Simulation summary

formula; case; method; remark; result
amorphous multicomponent oxide with In, Ga and Zn cations in a mole ratio of 3:1:1; "In atom (neighbours O at 2.06, 2.13, 2.13, 2.14 and 2.23 Å; nearest metal In at 3.14 Å; 2.22 Å from the defect) at an O vacancy (charge +2; the missing O was bonded to 2 In and 1 Ga; nearest metals Ga at 2.1 Å, In at 2.2 Å, In at 2.3 Å, In at 3.1 Å and Zn at 3.4 Å)"; LAK on r2SCAN geometries; "such values missed their lab check, which had only other elements; a learned potential made the glass"; "C_Q(¹¹⁵In) 291 MHz; η (EFG) 0.74"
amorphous In-Zn-O with In:Zn = 2:1; In atom (bonded to 6 O at 2.12 to 2.30 Å), quenched, defect-free, sample ID 3; HSE06 on r2SCAN geometries; "such values missed their lab check, which had only other elements; a learned potential made the glass; the sign means little, as η is near 1"; C_Q(¹¹⁵In) 168 MHz
amorphous-phase In2O3; "In atom (bonded to 5 O; 3.20 Å from the defect) at an O vacancy (charge +2; the missing O was bonded to 3 In; nearest metals In at 2.2 Å, In at 2.3 Å, In at 2.4 Å, In at 3.1 Å and In at 3.2 Å)"; HSE06 on r2SCAN geometries; "such values missed their lab check, which had only other elements; a learned potential made the glass"; C_Q(¹¹⁵In) -307 MHz
amorphous In-Zn oxide (In:Zn = 5:1); "In atom (bonded to 6 O; 3.72 Å from the defect) at an O vacancy (charge 0; the missing O was bonded to 2 In and 1 Zn; nearest metals Zn at 1.7 Å, In at 2.1 Å, In at 2.5 Å, Zn at 2.7 Å and In at 3.0 Å)"; HSE06 on r2SCAN geometries; "such values missed their lab check, which had only other elements; a learned potential made the glass; it may ionize in a larger cell"; C_Q(¹¹⁵In) 236 MHz
amorphous In-Ga-Zn oxide (In:Ga:Zn = 10:1:1); "In atom (neighbours O at 2.05, 2.09, 2.11, 2.16 and 2.24 Å; nearest metal In at 3.13 Å; 3.68 Å from the defect) at an O vacancy (charge +2; the missing O was bonded to 3 In and 1 Ga; nearest metals Ga at 2.0 Å, In at 2.3 Å, In at 2.4 Å, In at 2.9 Å and In at 3.5 Å)"; HSE06 on r2SCAN geometries; "such values missed their lab check, which had only other elements; a learned potential made the glass; includes a lasting rearrangement of the glass"; "C_Q(¹¹⁵In) 284 MHz; η (EFG) 0.65"